DFT results

Formula, Functional, Remark, Migration barrier of the interstitial O [eV]
O migration in bulk Al, RPBE, the same calculation in r2SCAN missed its lab check, 1.01